DFT results

Task: estimate the GFN1-xTB (tight binding) result for FeB<sub>3</sub>N<sub>4</sub> in P-6m2, hexagonal.
Answer: volume 10.2 A^3/atom

Task: estimate the DFT-PBEsol result for half-Heusler NiTbSb.
Answer: bulk modulus K 98 GPa